Simulation summary

[CCSD(T) with measured sublimation enthalpies] the reaction 3 AlH3(N(CH3)3)(g) + IrF6(g) → Ir(s) + 3 AlHF2(g) + 3 N(CH3)3(g) + 3 H2(g): enthalpy of reaction at 298 K = -14.52 eV